First-principles data

compound; symmetry; functional; formation enthalpy [eV per atom]
PtSiS; Pbca; r²SCAN+rVV10; -0.83
Zr2Ge3Te; Cmcm; r²SCAN; -0.76
Ca2Mg6ZnN6; P63/mmc; r²SCAN; -0.87
K4MgTe3; P21; r²SCAN+rVV10; -1.19
Sn2ClF5; P1; r²SCAN+rVV10; -2.39
ZnGeWO6; P312; r²SCAN; -1.92
KCu3Co4Mn2O12; P321; r²SCAN+U; -1.38
Y2V2Si3O12; I41/acd; r²SCAN+U+rVV10; -3.20